Computed values

Compound	Symmetry	Theory	Index of refraction at 32° to the a-axis for a wavelength of 589 nm	Refractive index along the b axis at 589 nm	Refractive index at 589 nm at 31° to the c axis
Tl2YNpCl8	P2/m	r2SCAN+rVV10 shifted to the HSE06 gap	1.76	1.86	1.89